First-principles data

According to RPBE//rev-vdW-DF2, the H-transfer step from adsorbed CHC(O)CCHO to the Ir(100) surface, CHC(O)CCHO* → CC(O)CCHO* + H* (remark: not checked against measurements) has a reaction energy E_rxn, non-interacting separate adsorbates of 0.34 eV.
At the HSE06 level, a Br(Te) center in cubic zinc telluride (ZnTe) in F-43m (with the pure elements as reservoirs) (remark: not checked against measurements) shows a formation energy for E_F in the middle of the band gap of 0.33 eV, a preferred defect charge q with the electron chemical potential at mid-gap of 1 e and a defect formation energy of the +1 charge state for E_F at the valence band edge of -0.84 eV.
At the HSE06 level, the Hf(Al)–Ge(Al) center in wurtzite aluminum nitride in P63mc (in its lowest form at each charge) (remark: not checked against measurements) shows a relaxation volume of the defect with charge -2, electron chemical potential at the VBM of 17.8 Å^3, a trace of the relaxation volume tensor for q = -2, E_F at the CBM of 3.8 Å^3, a ∂E^f/∂ε_biax, (001) plane, tensile ε > 0, q = -2, E_F = VBM of -510 meV/%, a lowest slope of formation energy vs. tensile strain among defect orientations, uniaxial stress along [100], charge -2, Fermi level at the valence band maximum of -187 meV/% and a max. dE_f/dε over orientations (uniaxial stress ∥ [100], tensile ε > 0, q = -2, E_F = E_VBM) of -170 meV/%.
At the r²SCAN+rVV10//rev-vdW-DF2 level, the reaction cyclo[CCCCHCHCH]* → CCHCHCHCC* on Si/Ti-terminated C54-TiSi2(131) (axes a < b < c) (remark: the same calculation in rev-vdW-DF2 missed its lab check) shows a forward barrier E_a,fwd, referenced to the adsorbed reactant of 1.26 eV.